Simulation summary

* SnTaTi2 (P42/mmc), biaxially strained by +2% in the (001) plane: LDA density of states within about 0.2 eV of the Fermi level 1.696 states/eV per atom
* GePtTi (P4/nmm), biaxially strained by +2.25% in the (001) plane: r2SCAN density of states within about 0.2 eV of the Fermi level 0.349 states/eV per atom, energy relative to the unstrained cell 11.69 meV/atom, mean in-plane stress, positive in tension 4.543 GPa
* CoNi (Pm-3m): r2SCAN density of states within about 0.2 eV of the Fermi level 1.112 states/eV per atom, mean Fermi velocity 3.491 10⁵ m/s, spin polarisation near the Fermi level -73.22 %, largest spin moment on one atom 2.016 μB, energy relative to the P4/nmm structure 133.6 meV/atom; vs measured: CoNi (Fm-3m): ordered moment 1.8 μB (for Co, neutron diffraction)
* GeSe (P63/mmc), at 0.5 GPa: WC density of states within about 0.2 eV of the Fermi level 0.156 states/eV per atom, mean Fermi velocity 6.312 10⁵ m/s
* MoPdTaTi (P4mm), lattice parameters set to HfTiMoPd values: PBEsol density of states within about 0.2 eV of the Fermi level 0.809 states/eV per atom, mean Fermi velocity 3.439 10⁵ m/s
* HfZr2CoNi2Al3 (Amm2): r2SCAN+SOC density of states within about 0.2 eV of the Fermi level 0.622 states/eV per atom
* HfN2Zr (Pmmn): PBEsol density of states within about 0.2 eV of the Fermi level 0.304 states/eV per atom
* Co5Mn4 (I4/mmm), +3.6% [100] uniaxial strain: r2SCAN density of states within about 0.2 eV of the Fermi level 0.403 states/eV per atom, spin polarisation near the Fermi level -22.95 %, largest spin moment on one atom 3.540 μB, energy relative to the unstrained cell 6.129 meV/atom, uniaxial stress, positive in tension 4.345 GPa
* TaRh (P21/m): LDA density of states within about 0.2 eV of the Fermi level 0.664 states/eV per atom, mean Fermi velocity 4.708 10⁵ m/s
* GeMnSc (P4/nmm): MS-PBEl density of states within about 0.2 eV of the Fermi level 0.488 states/eV per atom, spin polarisation near the Fermi level -16.20 %, largest spin moment on one atom 2.361 μB
* Cu2In2Mg3 (R-3m): HSE06 density of states within about 0.2 eV of the Fermi level 0.253 states/eV per atom, shear modulus (Hill average) 22.68 GPa, Young's modulus (Hill average) 59.91 GPa, elastic constant C11 108.3 GPa, elastic constant C12 64.47 GPa, elastic constant C13 22.43 GPa
* AgTmS2 (R-3m): HSE06 (remark: doubtful: the cells may be in different spin or electronic states, so their differences needn't come from the stated change) density of states within about 0.2 eV of the Fermi level 1.092 states/eV per atom, spin polarisation near the Fermi level -84.00 %, largest spin moment on one atom 1.678 μB
* Hf5Mo2 (I4/mmm): r2SCAN density of states within about 0.2 eV of the Fermi level 1.113 states/eV per atom
* SrTe5Y4 (R-3m): PBEsol (remark: doubtful) density of states within about 0.2 eV of the Fermi level 0.432 states/eV per atom
* CsCl-type InRh, +0.5% [111] uniaxial strain: PBEsol+SOC density of states within about 0.2 eV of the Fermi level 0.627 states/eV per atom, mean Fermi velocity 3.746 10⁵ m/s
* NbPb2Ru3V (R3m), lattice parameters set to NbVRu3Ge2 values: r2SCAN density of states within about 0.2 eV of the Fermi level 0.054 states/eV per atom
* Re4TiW2 (I4mm): PBEsol density of states within about 0.2 eV of the Fermi level 0.803 states/eV per atom
* Ir7Ni2Rh (P3m1): r2SCAN (remark: doubtful: the average over energy may be far from the value at the Fermi level itself, and can even change the other way) density of states within about 0.2 eV of the Fermi level 1.320 states/eV per atom
* B4InN2P3 (R3m): r2SCAN+rVV10 density of states within about 0.2 eV of the Fermi level 0.121 states/eV per atom
* Mn2Rh3Sb (P-3m1), +3% equibiaxial strain in (0001), other strain components zero: PBEsol density of states within about 0.2 eV of the Fermi level 0.596 states/eV per atom, spin polarisation near the Fermi level -0.73 %, largest spin moment on one atom 3.835 μB, magnetocrystalline anisotropy (positive for an easy axis) -0.038 meV/atom, magnetocrystalline anisotropy per volume (positive for an easy axis) -0.395 MJ/m³, orbital moment of the most magnetic element 0.020 μB
* TaAlSi (P3112): PBEsol density of states within about 0.2 eV of the Fermi level 0.433 states/eV per atom
* CoRh2 (C2/m), +1.5% [010] uniaxial strain: r2SCAN density of states within about 0.2 eV of the Fermi level 1.120 states/eV per atom, spin polarisation near the Fermi level 1.43 %, largest spin moment on one atom 2.136 μB
* Pd5Zn3 (Cmmm), biaxially strained by -3% in the (010) plane: PBEsol density of states within about 0.2 eV of the Fermi level 0.351 states/eV per atom, energy relative to the unstrained cell 20.62 meV/atom, mean in-plane stress, positive in tension -8.333 GPa
* Cu2Ga2La (P4/nmm), lattice parameters set to LaRh2Ga2 values: MS-B86bl density of states within about 0.2 eV of the Fermi level 0.626 states/eV per atom
* AuNi2Sn2 (Pmma): PBEsol density of states within about 0.2 eV of the Fermi level 0.432 states/eV per atom
* Ca2In (P-62m): r2SCAN (remark: doubtful) density of states within about 0.2 eV of the Fermi level 0.483 states/eV per atom
* Au4Ca5Mg (P4/mmm): PBEsol density of states within about 0.2 eV of the Fermi level 0.662 states/eV per atom
* WZr6 (R-3): r2SCAN density of states within about 0.2 eV of the Fermi level 1.195 states/eV per atom
* InTa3Bi5 (P6/mmm): r2SCAN+rVV10 (remark: doubtful) density of states within about 0.2 eV of the Fermi level 0.507 states/eV per atom
* AgAlMo3Ru3 (Pmm2), +4.5% shear deformation between [010] and [001]: r2SCAN density of states within about 0.2 eV of the Fermi level 0.890 states/eV per atom, energy relative to the unstrained cell 4.418 meV/atom, shear stress 2.079 GPa
* VFeCoRh (Pmmm): WC density of states within about 0.2 eV of the Fermi level 0.836 states/eV per atom, mean Fermi velocity 3.392 10⁵ m/s, spin polarisation near the Fermi level -10.66 %, largest spin moment on one atom 1.542 μB
* Cu2Ga4VZr (P4mm), +3% [100] uniaxial strain: r2SCAN density of states within about 0.2 eV of the Fermi level 0.505 states/eV per atom, energy relative to the unstrained cell 6.353 meV/atom, uniaxial stress, positive in tension 4.515 GPa